| Compound | Case | Functional | Ground-state Bader charge of Ge [e] | Shift in the QTAIM atomic charge of Ge from its value in the defect-free crystal [e] |
|---|---|---|---|---|
| Ge-I | nearest-neighbor B_Ge–Li_i pair, at the measured lattice, charge 0, atom: Ge with 1 B at 2.19 Å, 3 Ge at 2.47 to 2.54 Å and 1 Li at 2.64 Å, 2.2 Å from the defect | r2SCAN meta-GGA | 0.03 | 0.03 |